{"compound": "hexagonal Mg3Pd5Ag", "space_group": "P63/mcm, No. 193", "method": "r²SCAN", "field gradient Vzz (Mg) [×10²¹ V/m²]": 0.40, "field gradient's asymmetry (Mg)": 0.77, "quadrupole coupling size (Mg) [MHz]": 1.91, "highest NQR line (Mg) [MHz]": 0.526}
{"compound": "rhombohedral Pr5Co2B6", "space_group": "R-3m, No. 166", "method": "r²SCAN", "interband ε2 (3 eV)": 20, "interband ε2 (5 eV)": 7.0}